Calculated properties

[harmonic transition-state theory on r²SCAN+rVV10//rev-vdW-DF2] reaction Rh(acac)(cod)* → Rh(cod)* + acac* on Rh(211) precovered with 7.9 NH per nm², 1.78 nm² cell, acac: acetylacetonate, cod: 1,5-cyclooctadiene (remark: the same calculation in rev-vdW-DF2 missed its lab check on clean surfaces' barriers; any barrier to entering the layer is left out; the slab's lower magnetic state isn't used; may be too fast, as any rise to the separated fragments isn't counted): log10 of the reaction probability per collision from the gas (300 °C, if the layer doesn't block it) = -0.2
[harmonic transition-state theory on r²SCAN+rVV10//rev-vdW-DF2] bond-breaking step CH₃OH* → CH₂OH* + hydrogen adatom on ruthenium (0001) with a preadsorbed CO density of 9.8 nm⁻², A = 1.02 nm² (remark: the same calculation in rev-vdW-DF2 missed its lab check on clean surfaces' barriers; any barrier to entering the layer is left out): log10 of the reaction probability per collision from the gas (300 °C, if the layer doesn't block it) = -3.4
[harmonic transition-state theory on r²SCAN+rVV10//rev-vdW-DF2] the reaction N2H4* → NH2NH* + H* on Mo(110) precovered with 1.8 CH2CHCHCH2 per nm², 1.12 nm² cell (remark: the same calculation in rev-vdW-DF2 missed its lab check on clean surfaces' barriers; the layer has a lower arrangement that the search missed; any barrier to entering the layer is left out): log10 of the reaction probability per collision from the gas (300 °C, if the layer doesn't block it) = 0.0